Calculated properties

When GaAl2PAs2 (P3m1) is calculated with rev-vdW-DF2, the theoretical lowest direct bandgap is 1.319 eV.
We ran PET-MAD-S 1.6 (machine-learned potential) on a (11$\bar{2}$0)-oriented surface of α-MoB$_{2}$ (P6/mmm) (13.6 Å film) and found that its surface energy γ is 1.97 J m-2.
When L12 Au$_{3}$Li is calculated with PBEsol, the formation energy is -0.37 eV atom⁻¹.
When a (11$\bar{2}$0)-oriented surface of Al$_{2}$AsSb (P3m1) (8.4 Å film) is calculated with PBE+D3, the electron affinity is 3.85 eV.